According to DFT (r2SCAN), a La2Pd4Al3(101) slab (space group Cmce, #64) has a work function Φ of 3.76 eV.
At the DFT (r2SCAN) level, an AlB2-type titanium diboride(11-22) slab (space group P6/mmm, #191) shows a work function Φ of 4.33 eV. When TiB2 (P6/mmm) is measured, the work function is 4.08 eV (extrapolated to 0 K from linear high-temperature dependence).
According to DFT (r2SCAN), a Ti2MoPb(331) slab (space group Fm-3m, #225) has a work function Φ of 4.12 eV.
According to DFT (r2SCAN), the (101) surface of FeAu (space group P4/mmm) has a work function Φ of 4.86 eV.
At the DFT (r2SCAN) level, a Fe2Rh5Ge(041) slab (space group Pbam, #55) shows a work function Φ of 4.80 eV.
According to DFT (r2SCAN), a Tl2PbBi(110) slab (space group P4mm, #99) has a work function Φ of 3.84 eV.
According to r²SCAN+rVV10, a CoNbTe2(100) slab (space group P21/c, #14) has a work function Φ of 4.50 eV.
At the DFT (PBEsol) level, a Hf3Si2(100) slab (space group P4/mbm, #127) shows a work function Φ of 3.82 eV.
According to DFT (r2SCAN), a Sc2Zr3N4(010) slab (space group C2/m, #12) has a work function Φ of 2.64 eV.
At the DFT (r2SCAN) level, an YRh3In2(11-20) slab (space group P-3m1, #164) shows a work function Φ of 4.10 eV.
At the DFT (r2SCAN) level, a NbIr(311) slab (space group Pmma, #51) shows a work function Φ of 4.44 eV.
At the DFT (r2SCAN) level, a Zr5TaN6(10-1) slab (space group C2/m, #12) shows a work function Φ of 2.31 eV.
At the DFT (r2SCAN) level, an In2BiTe(10-14) slab (space group R-3m, #166) shows a work function Φ of 4.32 eV.
At the DFT (r2SCAN) level, a Zr2S3(131) slab (space group C2/m, #12) shows a work function Φ of 3.79 eV.
According to DFT (r2SCAN), a Zr2Co2In(201) slab (space group P4/mbm, #127) has a work function Φ of 4.00 eV.
According to r²SCAN+rVV10, a La5InSe4(310) slab (space group I4/m, #87) has a work function Φ of 2.88 eV.
At the DFT (r2SCAN) level, an A15 Zr3Sn(211) slab shows a work function Φ of 3.61 eV.
At the DFT (r2SCAN) level, a Ba3Sn2(110) slab (space group P4/mbm, #127) shows a work function Φ of 2.25 eV.
At the DFT (r2SCAN) level, the (10-12) surface of MgPdSi (space group P63/mmc) shows a work function Φ of 4.00 eV.
According to DFT (r2SCAN), a CrFe4(010) slab (space group Fmmm, #69) has a work function Φ of 4.83 eV.
At the DFT (r2SCAN) level, a TcIr2(001) slab (space group Cmcm, #63) shows a work function Φ of 5.33 eV.
According to DFT (r2SCAN), a NdNi2Sn2(100) slab (space group P4/nmm, #129) (spin polarization neglected) has a work function Φ of 4.16 eV.
According to DFT (r2SCAN), a Mn2Pd7Au3(012) slab (space group Fmmm, #69) has a work function Φ of 4.83 eV.
At the DFT (r2SCAN) level, the (111) surface of EuInN (space group P4/nmm) shows a work function Φ of 3.50 eV.
According to DFT (r2SCAN), an Y2Cu2Zn(011) slab (space group Immm, #71) has a work function Φ of 2.89 eV.
According to DFT (r2SCAN), a MoCr2C(021) slab (space group Cmcm, #63) (spin polarization neglected) has a work function Φ of 4.61 eV.
At the DFT (r2SCAN) level, a Ca3Ag2Al7(01-12) slab (space group R-3m, #166) shows a work function Φ of 3.59 eV.
According to DFT (r2SCAN), a Mn5Ga2Si(114) slab (space group I4/mmm, #139) has a work function Φ of 4.45 eV.
According to DFT (r2SCAN), a VCo2B4(112) slab (space group Immm, #71) (spin polarization neglected) has a work function Φ of 5.04 eV.
At the DFT (r2SCAN) level, a B2 zirconium cobalt(210) slab shows a work function Φ of 3.92 eV.
According to r²SCAN+rVV10, a SrRhBi2(100) slab (space group P4/nmm, #129) has a work function Φ of 3.58 eV.
According to DFT (r2SCAN), a ScRh4Si2(211) slab (space group Pnma, #62) has a work function Φ of 4.14 eV.